{"compound": "PbMnInCl5", "space_group": "C2/c", "method": "HSE06 hybrid DFT", "theoretical band gap E_g [eV]": 4.1}
{"compound": "(H3O)Sc(H5O2)F5·2H2O", "space_group": "Pc", "method": "HSE06 hybrid DFT", "theoretical band gap E_g [eV]": 8.3}